Calculations on trigonal Li<sub>2</sub>TeF<sub>6</sub> [P-31m] with TASK yield a directionally averaged hole effective mass (harmonic mean) of 1.617 m₀.

With r2SCAN, we obtain for triclinic In<sub>6</sub>Te<sub>4</sub>SeS<sub>3</sub> [P1] a volume per atom of 27.2 Å³ per atom.